First-principles data

Cu2.667Ag0.333PSe4 (Pmn21), chemically disordered alloy by r2SCAN -> heat of mixing 7.7 meV atom⁻¹, mixing enthalpy interaction parameter 0.208 eV per shared site, crystal density 5.49 g cm⁻³, volume expansion relative to Vegard's rule 0.2 %
Y3.75Lu1.25Ge3 (P63/mcm), random alloy by r2SCAN -> heat of mixing 5.3 meV atom⁻¹, mixing enthalpy interaction parameter 0.045 eV per shared site, crystal density 6.50 g cm⁻³, volume expansion relative to Vegard's rule 0.1 %
LiNb0.75Ta0.25O3 (R3c), chemically disordered alloy by r2SCAN -> heat of mixing 0.8 meV atom⁻¹, mixing enthalpy interaction parameter 0.022 eV per shared site, crystal density 5.34 g cm⁻³, volume expansion relative to Vegard's rule 0.0 %
SrBiSbO6 (P-31m), chemically disordered alloy by r2SCAN -> heat of mixing 4.2 meV atom⁻¹, mixing enthalpy interaction parameter 0.076 eV per shared site, crystal density 6.21 g cm⁻³, volume expansion relative to Vegard's rule 0.0 %
Gd0.125Y0.875TaO4 (C2/c), chemically disordered alloy by r2SCAN -> heat of mixing 0.3 meV atom⁻¹, mixing enthalpy interaction parameter 0.019 eV per shared site, crystal density 7.70 g cm⁻³, volume expansion relative to Vegard's rule 0.0 %
Mn3Ag0.25Cu0.75N (Pm-3m), chemically disordered alloy by r2SCAN -> heat of mixing 1.5 meV atom⁻¹, mixing enthalpy interaction parameter 0.039 eV per shared site, total spin moment per atom 2.15 Bohr magnetons per atom, crystal density 6.79 g cm⁻³, volume expansion relative to Vegard's rule 0.0 %
ZrIr0.5Pd0.5Ge (Pnma), chemically disordered alloy by r2SCAN -> heat of mixing 13.8 meV atom⁻¹, mixing enthalpy interaction parameter 0.166 eV per shared site, crystal density 10.23 g cm⁻³, volume expansion relative to Vegard's rule -0.1 %
Ti0.367Zr0.633S3 (P21/m), chemically disordered alloy by r2SCAN+rVV10 -> heat of mixing 8.4 meV atom⁻¹, mixing enthalpy interaction parameter 0.144 eV per shared site, crystal density 3.53 g cm⁻³, volume expansion relative to Vegard's rule 0.5 %